Simulation summary

MgP4 (magnesium tetraphosphide) (P-1), Te dopant on a P site (4-fold site), 1 out of 24 by HSE → substitution energy 1.38 eV